| formula | space group | theory | shortest H–C distance [Å] | shortest N–C distance [Å] | shortest N–Cu distance [Å] | shortest Cu–Cl distance [Å] |
|---|---|---|---|---|---|---|
| C6H8Cl2CuN2 | C2/m | r2SCAN+rVV10 | 1.08 | 1.33 | 2.05 | 2.25 |